WC predicts that the neutral S vacancy (VS) in a sheet of ordered NiSe₁.₅S₀.₅ (supercell of 36 atoms) (remark: doubtful) has a vacuum work function of 5.29 eV.
GGA-PBEsol gives K₄ZnP₂ [R-3m, No. 166] a calculated band-gap energy of 0.99 eV.
MACE-MPA-0 (machine-learned potential) predicts that AlInO₃ [C2/m, No. 12] has a Voigt–Reuss–Hill shear modulus of 64.91 GPa, a modulus of elasticity (Hill average) of 168.9 GPa, a highest Gamma-point phonon wavenumber of the calculated cell of 752.0 cm^-1, a VRH Poisson's ratio of 0.301, an aggregate compressional wave velocity VP of 6.639 km/s and a S-wave velocity of the polycrystalline material of 3.542 km/s.
HSE06 hybrid DFT predicts that ZrCrGe [P-62m, No. 189] has a calculated band-gap energy of 0.00 eV.